Calculated properties

| compound | system | theory | remark | E_max(proposed path) − E(gas-phase reactant) [eV] |
|---|---|---|---|---|
| elementary step MoOCl₃* + * → MoOCl₂* + Cl* on Mo(111) | - | optB88-vdW//rev-vdW-DF2 | the same calculation in rev-vdW-DF2 missed its lab check; it probably has a faster way to split; no saddle, as the path falls straight to the products; a reactant or product has no intact minimum; further bonds break past the saddle | -6.10 |
| reaction Ru(dmpd)2* → Ru(CH3C(CH)CHC(CH2)CH3)(dmpd)* + H* on Ru(0001) precovered with 5.0 H per nm² | 1.59 nm² cell, dmpd: 2,4-dimethylpentadienyl | optB88-vdW//rev-vdW-DF2 | the same calculation in rev-vdW-DF2 missed its lab check on clean surfaces' barriers; the search may have missed a lower arrangement of the layer; the barrier may be too low, as DFT didn't follow the whole path; any barrier to entering the layer is left out; no saddle, as the path falls straight to the products | -0.72 |